Formula, Space group, System, Functional, Remark, Result
rhombohedral Y2IrNi3, #166, on the lattice of Sc2IrNi3, DFT-r2SCAN, -, resistivity from phonons at 300 K (in the basal plane) 28.02 μΩ cm; resistivity from phonons at 300 K (along c) 30.11 μΩ cm; electron-phonon coupling constant λ 0.414; electrons' mean free path at 300 K 3.934 nm
hexagonal NbNiGe, #186, -, DFT-r2SCAN, -, resistivity from phonons at 300 K (in the basal plane) 157.6 μΩ cm; resistivity from phonons at 300 K (along c) 18.90 μΩ cm; electron-phonon coupling constant λ 0.285; electrons' mean free path at 300 K 5.210 nm
trigonal TaTi3C2N2, #156, -, DFT-r2SCAN, -, resistivity from phonons at 300 K (in the basal plane) 32.28 μΩ cm; resistivity from phonons at 300 K (along c) 25.51 μΩ cm; electron-phonon coupling constant λ 0.420; electrons' mean free path at 300 K 5.782 nm
Sc4SnC2Se, P-6m2, -, DFT-r2SCAN, -, resistivity from phonons at 300 K (in the basal plane) 33.64 μΩ cm; electron-phonon coupling constant λ 0.460; electrons' mean free path at 300 K 8.330 nm
rhombohedral Hf2CSb, #166, on the lattice of Ti2CSb, DFT-PBEsol, -, resistivity from phonons at 300 K (in the basal plane) 16.62 μΩ cm; resistivity from phonons at 300 K (along c) 34.82 μΩ cm; electron-phonon coupling constant λ 0.561; electrons' mean free path at 300 K 5.331 nm
tetragonal HfZrCdAg, #99, -, DFT-r2SCAN, -, resistivity from phonons at 300 K (in the basal plane) 18.32 μΩ cm; resistivity from phonons at 300 K (along c) 17.90 μΩ cm; electron-phonon coupling constant λ 0.244; electrons' mean free path at 300 K 11.49 nm
tetragonal TaAu, #123, on the lattice of TaPt, DFT-PBEsol, -, resistivity from phonons at 300 K (in the basal plane) 8.941 μΩ cm; resistivity from phonons at 300 K (along c) 16.63 μΩ cm; electron-phonon coupling constant λ 0.490; electrons' mean free path at 300 K 7.923 nm
ZrMoN2, P312, -, DFT-PBEsol, -, resistivity from phonons at 300 K (in the basal plane) 62.45 μΩ cm; resistivity from phonons at 300 K (along c) 69.84 μΩ cm; electron-phonon coupling constant λ 0.623; electrons' mean free path at 300 K 4.012 nm
hexagonal LaAg2Al3, #191, on the lattice of LaPd2Al3, DFT-PBEsol, -, resistivity from phonons at 300 K (in the basal plane) 16.07 μΩ cm; resistivity from phonons at 300 K (along c) 16.81 μΩ cm; electron-phonon coupling constant λ 0.279; electrons' mean free path at 300 K 12.78 nm
hexagonal TaAu3, #194, on the lattice of TaRh3, DFT-r2SCAN, -, resistivity from phonons at 300 K (in the basal plane) 51.27 μΩ cm; resistivity from phonons at 300 K (along c) 56.64 μΩ cm; electron-phonon coupling constant λ 0.658; electrons' mean free path at 300 K 5.491 nm
tetragonal Ti3In, #139, -, DFT-r2SCAN, -, resistivity from phonons at 300 K (in the basal plane) 28.91 μΩ cm; resistivity from phonons at 300 K (along c) 91.65 μΩ cm; electron-phonon coupling constant λ 0.348; electrons' mean free path at 300 K 4.471 nm
tetragonal V2PdCu, #123, on the lattice of V2NiCu, DFT-PBEsol, -, resistivity from phonons at 300 K (in the basal plane) 14.81 μΩ cm; resistivity from phonons at 300 K (along c) 27.47 μΩ cm; electron-phonon coupling constant λ 0.572; electrons' mean free path at 300 K 3.981 nm
In2GaTe2Se, P-3m1, -, DFT-r2SCAN, -, resistivity from phonons at 300 K (in the basal plane) 37.08 μΩ cm; resistivity from phonons at 300 K (along c) 42.58 μΩ cm; electron-phonon coupling constant λ 1.016; electrons' mean free path at 300 K 3.628 nm
hexagonal Sc4SnO2Se, #187, -, DFT-r2SCAN, -, resistivity from phonons at 300 K (in the basal plane) 32.33 μΩ cm; resistivity from phonons at 300 K (along c) 231.6 μΩ cm; electron-phonon coupling constant λ 0.586; electrons' mean free path at 300 K 4.444 nm
tetragonal Ru2GaAl, #123, -, DFT-r2SCAN, -, resistivity from phonons at 300 K (in the basal plane) 8.621 μΩ cm; resistivity from phonons at 300 K (along c) 8.813 μΩ cm; electron-phonon coupling constant λ 0.391; electrons' mean free path at 300 K 7.412 nm
tetragonal TiAg2Zn, #139, -, DFT-r2SCAN, -, resistivity from phonons at 300 K (in the basal plane) 25.29 μΩ cm; resistivity from phonons at 300 K (along c) 25.28 μΩ cm; electron-phonon coupling constant λ 0.305; electrons' mean free path at 300 K 6.090 nm
hexagonal Hf2Zr3NbN6, #189, -, DFT-r2SCAN, -, resistivity from phonons at 300 K (in the basal plane) 56.86 μΩ cm; resistivity from phonons at 300 K (along c) 11.17 μΩ cm; electron-phonon coupling constant λ 0.482; electrons' mean free path at 300 K 5.733 nm
Ru2B3, P63/mmc, -, DFT-r2SCAN, -, resistivity from phonons at 300 K (in the basal plane) 4.366 μΩ cm; resistivity from phonons at 300 K (along c) 8.545 μΩ cm; electron-phonon coupling constant λ 0.132; electrons' mean free path at 300 K 30.48 nm
rhombohedral BaAg2Al, #166, on the lattice of BaCu2Al, DFT-r2SCAN, -, resistivity from phonons at 300 K (in the basal plane) 11.02 μΩ cm; resistivity from phonons at 300 K (along c) 67.37 μΩ cm; electron-phonon coupling constant λ 0.434; electrons' mean free path at 300 K 8.651 nm
tetragonal SrIrGe3, #107, on the lattice of SrNiGe3, DFT-r2SCAN, -, resistivity from phonons at 300 K (in the basal plane) 27.07 μΩ cm; resistivity from phonons at 300 K (along c) 18.15 μΩ cm; electron-phonon coupling constant λ 0.378; electrons' mean free path at 300 K 9.326 nm
rhombohedral SrMgCuZn, #160, -, DFT-r2SCAN, -, resistivity from phonons at 300 K (in the basal plane) 10.94 μΩ cm; resistivity from phonons at 300 K (along c) 25.44 μΩ cm; electron-phonon coupling constant λ 0.361; electrons' mean free path at 300 K 10.29 nm
rhombohedral HfAs, #160, -, DFT-r2SCAN, doubtful, resistivity from phonons at 300 K (in the basal plane) 48.71 μΩ cm; resistivity from phonons at 300 K (along c) 84.01 μΩ cm; electron-phonon coupling constant λ 0.129; electrons' mean free path at 300 K 12.64 nm
PdCu5, P-62m, on the lattice of PdZn5, DFT-r2SCAN, -, resistivity from phonons at 300 K (in the basal plane) 4.806 μΩ cm; resistivity from phonons at 300 K (along c) 5.729 μΩ cm; electron-phonon coupling constant λ 0.229; electrons' mean free path at 300 K 17.99 nm
TaZrC2, R3m, -, DFT-PBEsol, -, resistivity from phonons at 300 K (in the basal plane) 44.40 μΩ cm; resistivity from phonons at 300 K (along c) 91.48 μΩ cm; electron-phonon coupling constant λ 0.796; electrons' mean free path at 300 K 2.500 nm